Formula & Space group & Case & Theory & Result & experiment \\
\hline
gold palladium germanide (AuPd2Ge) & Fm-3m & - & DFT (PBEsol) & cell volume per atom 15.5 A^3/atom & - \\
barium strontium titanium oxide (Ba2SrTi3O9) & Cmmm & 16 GPa & DFT (PBE) & cell volume per atom 11.8 A^3/atom & - \\
α-NaFeO2-type NaInO2 & R-3m & - & HSE06@PBE & calculated direct gap Eg,dir 3.326 eV & band gap = 3.9 eV (powder) \\
ordered Ge0.75Sn0.25O & - & nanosheet & DFT (PBE) & calculated direct gap Eg,dir 2.871 eV & - \\